First-principles data

MgBiO₃ [R3, no. 146] by r2SCAN meta-GGA => calculated energy gap 1.3 eV
Ca₄PbTe₅ [I4/mmm, no. 139], +1.8% [100]/[001] shear strain by PET-OMAD-S (machine-learned potential) => strain energy per atom 0.508 meV per atom, σ_shear 0.283 GPa
Tl₂SnTe [I-42d, no. 122] by SevenNet-0 (machine-learned potential) (remark: without LO-TO splitting) => highest-frequency Γ mode without LO–TO splitting 128 1/cm
Pb2TiZrO6 [P4mm] by HSE06 hybrid DFT => calculated direct band gap 3.545 eV
SrPdH₆ [R-3m, no. 166], uniaxial [0001] strain of -1.5% by r2SCAN meta-GGA => average transverse strain 0.328 %
Bi₃SbS₃Te₃ [Pm, no. 6], ε = -2.4% along [010], all other strain components zero by rVV10 => wavenumber of the lowest-lying optical phonon at the Brillouin zone centre (negative if imaginary) 22.11 1/cm
K2Li2TiTe4 [C222] by r2SCAN+D3(BJ)+SOC => calculated energy gap 1.2 eV
BaMgTl₂Cl₆ [R-3, no. 148] by GAM => εs 12
KIrS2 [R-3m] by DFT (PBEsol) => mean atomic volume 19 Å3/atom
ordered Ge₀.₅Si₃.₅C [R3m, no. 160], 2 GPa by MACE-MPA-0 (machine-learned potential) (remark: without LO-TO splitting) => highest-frequency Γ mode without LO–TO splitting 641 1/cm
Na3LiTe2 [P-4m2] by DFT-LDA (remark: without LO-TO splitting) => highest-frequency Γ mode without LO–TO splitting 268 1/cm
InNiSb [F-43m] by HSE06 hybrid DFT => D(E) averaged from about 0.2 eV below to about 0.2 eV above EF 0.280 states/eV per atom, ⟨vF⟩ 8.912 10⁵ m/s
TaSe₂ [R-3m, no. 166], +1.12% [1-100]/[11-20] shear strain by rev-vdW-DF2 => calculated energy gap 0.0 eV; vs experiment: unstrained TaSe2 (2H, P63/mmc): band gap 0 eV (a metal, no gap)
spinel CaIn₂S₄ by DFT (PBEsol) => calculated energy gap 1.8 eV; vs experiment: band gap 1.98 eV
BeAlSiP₃ [Cc, no. 9] by optPBE-vdW => formation energy per atom -0.5 eV per atom
RbTaOBr4 [C2] by HSE06+D3(BJ) => VRH shear modulus G 15.29 GPa, E_VRH 36.83 GPa, Poisson's ratio νH in the Hill approximation 0.205
MnPt₈ [I4/mmm, no. 139], +4.5% [100]/[001] shear strain by MACE-MPA-0 (machine-learned potential) => wavenumber of the lowest-lying optical phonon at the Brillouin zone centre (negative if imaginary) 78.09 1/cm
Ag₅Cu [P4/mmm, no. 123] by PET-OMat-S (machine-learned potential) => wavenumber of the lowest-lying optical phonon at the Brillouin zone centre (negative if imaginary) 54.33 1/cm
MoRu3 [P63/mmc], on the lattice of MoCo3 by DFT (PBEsol) => D(E) averaged from about 0.2 eV below to about 0.2 eV above EF 0.721 states/eV per atom
PdNiAuSn [I-4m2, no. 119] by DFT (PBEsol) => D(E) averaged from about 0.2 eV below to about 0.2 eV above EF 0.570 states/eV per atom, ⟨vF⟩ 6.004 10⁵ m/s, VRH shear modulus G 22.13 GPa, E_VRH 63.62 GPa, elastic tensor component C11 202.4 GPa, elastic tensor component C12 136.6 GPa
ZnGa₄P₄S [R3m, no. 160], +1.5% (11-20) biaxial strain by r2SCAN meta-GGA => εs 11
HgZn₅S₄Te₂ [R3, no. 146] by HSE06 hybrid DFT => calculated direct band gap 1.533 eV
SbBN₂ [P-4m2, no. 115] by PET-MAD-S 1.6 (machine-learned potential) => formation energy per atom 0.4 eV per atom
LaH2I [P-3m1], +1.8% shear strain between [11-20] and [0001] by rVV10 (remark: without LO-TO splitting) => highest-frequency Γ mode without LO–TO splitting 1021 1/cm